Q: What does DFT-r2SCAN give for NiGe₂ (Pnnm)?
A: The density of electronic states g(E) within roughly 0.2 eV on either side of the Fermi level is 0.349 states/eV per atom, the direction-averaged Drude plasma frequency is 5.545 eV and the ρ0λ averaged over transport directions is 12.18 10⁻¹⁶ Ω m².

Q: What does DFT-HSE06 give for Rh2PdZn3 (P4/mmm)?
A: The density of electronic states g(E) within roughly 0.2 eV on either side of the Fermi level is 0.290 states/eV per atom, the VRH shear modulus G is 74.51 GPa, the Hill Young's modulus EH is 195.0 GPa, the elastic constant C11 is 238.0 GPa, the elastic constant C12 is 137.8 GPa and the elastic constant C13 is 135.2 GPa.

Task: estimate the DFT-HSE06 result for CdPdAu₆ (I4/mmm) (remark: doubtful).
Answer: density of electronic states g(E) within roughly 0.2 eV on either side of the Fermi level 0.279 states/eV per atom

Q: What does DFT-PBEsol give for Au₄Al (C2/m) (on the lattice of Zn4Al)?
A: The density of electronic states g(E) within roughly 0.2 eV on either side of the Fermi level is 0.249 states/eV per atom, the direction-averaged Drude plasma frequency is 7.585 eV and the ρ0λ averaged over transport directions is 10.10 10⁻¹⁶ Ω m².